Calculated properties

With r²SCAN, we obtain for As_Ga at the As core of the perfect 60° dislocation in AsGa in F-43m, no. 216 (Burgers vector 1/2⟨110⟩, line along ⟨110⟩, glide plane (111), core structure: glide set, with a 5/7 ring and a single period, one defect per 16.0 Å of line) a dNN(As) at the dislocation core, q = 0 of 2.46 Å, a Löwdin charge on As at the dislocation core in charge state 0 of 0.16 e, a separation between the most favourable binding site and the centre of the dislocation core in charge state 0 of 2.9 Å and a percentage excess in Voronoi volume, in the pristine core, at its preferred site in charge state 0 of 0.4 %.

Calculations on interstitial-type F defect near the boundary of non-crystalline HfO2 on non-crystalline In3GaZn2O8 (0.6 Å into the amorphous HfO2 from interface 2, bonded to 1 Hf at charge +1, bonded to 2 Hf at charge -1) with TASK (remark: one site in one model; shallow levels aren't counted; includes a wider rearrangement of the stack) yield an equilibrium charge state for EF = E_VBM of a-In3GaZn2O8 of 1 e and a stable defect charge for the Fermi level at the bottom of the conduction band of amorphous In3GaZn2O8 of -1 e.

Calculations on the dissociation of adsorbed Si3H8 into adsorbed SiH3SiH2SiH2 and H on the Br-covered, Si-terminated Mo3Si(110) surface (7.4 Br nm⁻²) (1.35 nm² cell) with RPBE//rev-vdW-DF2 (remark: the layer rearranges into a higher form than its reference, and a lower one may exist; only an estimate, as no saddle converged) yield a reverse barrier referenced to the products adsorbed separately of 0.98 eV and an ETS − E(gas-phase reactant) of 2.31 eV.

With LAK on r2SCAN geometries, we obtain for an O atom (bonded to 1 In and 2 Ga at 1.86 to 2.17 Å) in amorphous In-Ga-Zn oxide (In:Ga:Zn = 5:1:3) (defect-free, quenched sample 6) (remark: such values missed their lab check; a learned potential made the glass) a ¹⁷O quadrupole coupling C_Q (eQV_zz/h) of 5.90 MHz.

With binary-encounter-Bethe (BEB) theory on G0W0 levels//ωB97X-D3(BJ), we obtain for gaseous GeCl2(OH2) (name: aquadichlorogermanium) (remark: this method missed its lab check) a maximum total EI cross section of 13.1 Å².

With HISS, we obtain for nitrogen vacancy near the SiO2/GaN(1-100) interface (1.7 Å into the GaN from interface 1, at a site bonded to 4 Ga) (remark: one site in one model; the defect moves or rebonds away from this site; includes a wider rearrangement of the stack; the same calculation in HSE06 missed its lab check) an effective U for charge state 0 of -1.05 eV.

With PBEsol ΔSCF on r2SCAN+rVV10 geometries, we obtain for a C atom (bonded to H, O and 2 C; C-O 1.44 Å, C-C 1.51 Å; one of 3 alike) of intact adsorbed Ti(OiPr)4 on adsorbate-free Cu (111) facet (coverage 0.67 per nm²) (remark: its lab check passed, but had no case like this) an EB(C 1s) (EF = 0, calibrated to one experimental line) of 286.36 eV.

Calculations on atomic hydrogen on the Ni-terminated (100) surface of δ-Ni2Si (lattice axes b < a < c), precovered with 7.6 CH3 per nm² (1.05 nm² cell) with rev-vdW-DF2 (remark: the search may have missed a lower arrangement of the layer) yield a shortest H-Ni distance (adsorbate H, surface Ni) of 1.63 Å.

With HSE, we obtain for the Cl_S–O_S pair in 2H-MoS2 (2H polytype, at the measured lattice, charge 0, Cs symmetry, local vibrational mode: the 3rd highest of 3) (remark: may lie within the host's longitudinal optical band) a wave number within the harmonic approximation of 504 cm^-1.

Calculations on an O atom (bonded to 2 In and 2 Zn at 2.04 to 2.13 Å) in amorphous phase of In-Ga-Zn-O with 2:1:2 cation stoichiometry (defect-free, quenched sample 5) with r2SCAN with semicore states (remark: such values missed their lab check; a learned potential made the glass) yield a ¹⁷O quadrupole coupling C_Q (eQV_zz/h) of -2.41 MHz.

With LAK on r2SCAN geometries, we obtain for an O atom (bonded to 2 Ga and 1 Zn; to 2 Ga and 2 Zn without the defect; 1.81 Å from the defect) at interstitial H (charge -1; as a hydroxyl; nearest metals Zn at 2.3 Å, Zn at 2.4 Å, Ga at 2.6 Å, Zn at 2.9 Å and Ga at 2.9 Å) in a-GaZnO (Ga:Zn = 1:1) (remark: such values missed their lab check; a learned potential made the glass; metals trap two of the electrons; includes a lasting rearrangement of the glass) a ¹⁷O quadrupole coupling C_Q (eQV_zz/h) of -4.10 MHz.

With r²SCAN, we obtain for Al2MgO4 in Fd-3m, no. 227 (spinel structure, in tension along [110], other stresses relaxed) (remark: past the first instability in r2SCAN) a relative change in volume ΔV/V0 under 32.5% tensile strain of 8.7 %, a relative change in volume ΔV/V0 under 35% tensile strain of 10.1 %, a relative change in volume ΔV/V0 under 37.5% tensile strain of 11.4 % and a relative change in volume ΔV/V0 under 40% tensile strain of 12.9 %.

With LAK on r2SCAN geometries, we obtain for ZnO in the P63mc structure containing 5.9×10²⁰ boron impurities per cubic centimeter on 1.39% of the zinc lattice positions (periodic array of neutral dopants, at the undoped r2SCAN lattice, no spin-orbit coupling) (remark: not checked against measurements) a change in energy with doping of the lowest level arising from valence band edge splitting of -0.290 eV, a lowest-sublevel spectral weight of the split valence band edge Ev of 12 %, an energy of the second-lowest VBM-derived level in the doped crystal relative to the undoped VBM of 0.009 eV and a spectral weight carried by the second-lowest component of the split valence band maximum of 80 %.

With PBE0-D3(BJ)/SMD//B3LYP-D4, we obtain for the hydrolytic cleavage by H3O⁺(aq) of the Ge–O bond in Ge(OH)3-OH (3 further explicit waters, etchant at 1 mol/L, associative path) (remark: this method missed its lab check; the change with temperature is unreliable; probably too high, as the hydronium must stay beside the bond) a log10 of the Eyring rate constant per bond (s⁻¹) at 80 °C and 1 M etchant of 4.4 and a log10 of the Eyring rate constant per bond (s⁻¹) at 160 °C and 1 M etchant of 4.0.

Calculations on Te on Mo's site in free-standing monolayer 2H-MoTe2 with rev-vdW-DF2 (remark: such values missed their lab check) yield a transition level ε(1+/0) measured from the VBM of -0.03 eV.

Calculations on an unsupported ultrathin film of rutile-phase TiO2 (P42/mnm) consisting of 6 cation planes parallel to (110) (2×1 cell, bare, doped with 1 Zr for Ti per 38 Å² cell, dopants in the middle layers) with LDA on r2SCAN+rVV10 geometries (remark: not checked against measurements) yield a solution energy (taking up monoclinic ZrO2 and giving off rutile TiO2) of 0.589 eV per Zr and a magnitude of the doping-induced change in the vacuum-level step of 0.21 eV.

Calculations on the etch step (*O)2SiF2 + HCl(g) + NH3(g) → (*O)SiClF2 + *OH + NH3(g) (HCl breaking the Si-O back bond, with NH3 as the proton's relay; once the site has reacted with 1 HF) on OH-terminated amorphous SiO2 (4.1 OH nm⁻²) (at the Si that starts bonded to F at 1.57, F at 1.58, O at 1.60 and O at 1.61 Å, whose 1.61 Å bond breaks, 1.45 nm² cell) with HSE06-D3(BJ)//r2SCAN+rVV10 with a CCSD(T) cluster correction (remark: not checked against measurements; one patch of a glass that a learned potential made; one site of one small amorphous model; the product is barely a minimum; the surface is metastable, as it has a lower form) yield an E(adsorbed products) − E(separated reactants) of -0.49 eV and a desorption energy E_des of the volatile product of 0.52 eV.

Calculations on B diffusion along the Si-terminated 3C-SiC(111)/Cu(111) coincidence interface (matched at 13:9 surface cells, rotated by 13.9°, SiC strained by -1.4% and -1.4%) with r²SCAN (remark: this method missed its lab check; an idealized interface) yield a segregation energy relative to the most stable site in bulk Cu (negative = favourable) of -0.99 eV.

With harmonic transition-state theory on optB88-vdW//rev-vdW-DF2, we obtain for the reaction Ni(dmap)* → Ni* + dmap* on Al/Ni-terminated NiAl(110) precovered with 5.3 Al(CH3) per nm² (0.94 nm² cell, dmap: 1-dimethylamino-2-propoxide) (remark: the same calculation in rev-vdW-DF2 missed its lab check on clean surfaces' barriers; the saddle has no imaginary mode on a rigid slab; a lower path may have been missed; DFT didn't follow the whole path) a lg(k_fwd/s⁻¹) at 200 °C of 8.7, a lg(k_fwd/s⁻¹) at 300 °C of 9.4 and a lg(k_fwd/s⁻¹) at 400 °C of 10.0.

Calculations on a surface Sn atom (bonded to 5 O, and to S of the adsorbate; 1.9 Å below the adsorbate-free surface's top heavy atom) beside the adsorbed product of the step OH* + H2S → SH* + H2O on hydroxylated rutile SnO2(110), with 4.7 terminal OH and 4.7 bridging OH per nm² (coverage 0.78 per nm²) with r2SCAN ΔSCF on r2SCAN+rVV10 geometries (remark: its lab check passed, but had no case like this; its calibration, in a metal, may not carry over; the product may have lower forms) yield a Sn 3d5/2 BE (vs. E_vac of the adsorbate-free surface, one-point calibration to experiment) of 492.19 eV.

Calculations on Mo_i in CN4Si2 in Aea2, no. 41 with HSE (remark: a lower state may be missing; the carriers may be the host's own; a charge may not be stable; this method missed its lab check) yield a lower limit of the stable charge states of -4 e.

With HSE, we obtain for an As vacancy near the interface of pseudomorphic In0.5Al0.5As on In0.5Ga0.5As(001) (9.5 Å into the In0.5Ga0.5As from interface 2, at a site bonded to 2 Ga + 2 In) (remark: one site in one model) a M_tot (spin) for charge state +1 of 0.00 μ_B and a shortest In–In internuclear distance across the vacancy with defect charge q = +1 of 3.05 Å.

With r2SCAN+rVV10, we obtain for a bilayer of BiTeI (Te-Bi-I from the bottom) with its upper layer shifted 5/12 of the cell's long diagonal from AbC CbA stacking (sites lettered from the bottom, anions in capitals, AbC AcB is at 1/3) (remark: not checked against measurements) a total energy relative to the AbC AcB stacking of 10.65 meV per unit cell, an interlayer gap Δz between the interfacial atomic planes of 3.410 Å and a Δφ (electrostatic potential in vacuum, above minus below) of -788.9 mV.

Calculations on Al on Si's site next to Al on Si's site in ZrSiO4 in I41/amd (charge -1, spin 1/2, about Cs symmetry, nucleus: O with 1 Si at 1.63 Å and 2 Zr at 2.13 to 2.32 Å, 2.79 Å from the atom with the most spin, mean of 2 alike) with HSE (remark: this charge is never the stable one; the sign means little, as η is near 1) yield an electric quadrupole interaction constant eQV_zz/h of O-17 of 2.82 MHz and a η of 0.90.

With HSE, we obtain for B on Si's site next to B on Si's site in Si2N2O in Cmc21 (charge -1, spin 1/2, about C1 symmetry, nucleus: O with 2 Si at 1.62 to 1.63 Å, 2.82 Å from the atom with the most spin) a p-orbital spin population in the atom's PAW sphere of 0.013 electrons.

Calculations on the aqueous cleavage of the Si-N bond of Si(CH3)(NH2)2-NHSiH3 (a cluster model of SiCN) by H2F3⁻ (3 further explicit waters, etchant at 1 mol/L, an alternative to the lowest path found, associative path) with PBE0-D3(BJ)/SMD//B3LYP-D4 (remark: this method missed its lab check; rough, as a constrained structure stands in for a saddle; ωB97M-V's Si-N barriers are far below those from measured etch rates) yield a largest free energy barrier at 25 °C measured from the reactants or any preceding minimum of 38.8 kJ mol⁻¹.

Calculations on the W_Hf–Y_Hf pair in monoclinic HfO2 (charge 0, spin 1/2, about C1 symmetry, nucleus: O with 1 W at 1.93 Å and 2 Hf at 2.16 to 2.17 Å, 1.93 Å from the atom with the most spin) with HSE yield a principal component of A(¹⁷O) with the smallest absolute value of 6.61 MHz, a principal component of A(¹⁷O) with the second-largest magnitude of -7.46 MHz, a largest-magnitude principal value of the ¹⁷O hyperfine tensor of 11.9 MHz and an A_iso^core(¹⁷O) of 0.58 MHz.

With r²SCAN, we obtain for Bi in solid solution in NTa in P-6m2, no. 187 (rich limits set by the pure elements or spontaneous vacancies, ignoring other compounds) (remark: this method missed its lab check; this route is in doubt) an equilibrium activation energy for diffusion by the Ta vacancy mechanism, relative to its most stable site (Ta-rich limit) of 6.70 eV, an equilibrium activation energy Q for diffusion via N vacancies in the Ta-rich limit, measured from its lowest-energy site of 10.70 eV, an equilibrium activation energy Q for diffusion via Ta vacancies in the N-rich limit, measured from its lowest-energy site of 4.04 eV and an equilibrium activation energy for diffusion by the N vacancy mechanism, relative to its most stable site (N-rich limit) of 18.66 eV.

With PBE0-D3(BJ)//ωB97X-D3(BJ), we obtain for gaseous Fe(CO)5 (name: pentacarbonyliron) (remark: not checked against measurements; another form is lower in this method) a vertical detachment energy of the anion (weakly bound fragments) of 2.91 eV.

Calculations on the encounter complex in the gas-phase protolytic reaction of NiCl2 with HI yielding NiClI and HCl (triplet) with PW6B95-D3(BJ)//ωB97X-D3(BJ) (remark: not checked against measurements) yield a H_rel (298 K, separated reactants as zero) of -42.7 kJ mol⁻¹.

With TASK on r2SCAN geometries, we obtain for GaN (P63mc) with Hf on 2.78% of the Ga sites (1.2×10²¹ cm⁻³) (periodic array of neutral dopants, at the undoped r2SCAN lattice, no spin-orbit coupling) (remark: not checked against measurements) an EF − EC (undoped host with the same number of electrons in jellium) of 1.334 eV.

Calculations on V_S near the a-HfO2/1L-MoS2 interface (1.5 Å into the monolayer MoS2 from interface 2, total charge 0, reaction: the S vacancy + H2 → 2 H on its cations) with HSE06+D3(BJ) + transition-state theory with a kT/h prefactor (remark: one path at one site in one model; a lower spin state wasn't relaxed; not checked against measurements) yield a log10(k_forward [s⁻¹]), ZPE included, at 125 °C of 6.0, a log10(k_forward [s⁻¹]), ZPE included, at 400 °C of 9.1, a log10 of the reverse-reaction rate per second with zero-point vibrational energy correction, 125 °C of -0.3 and a log10 of the reverse-reaction rate per second with zero-point vibrational energy correction, 400 °C of 5.3.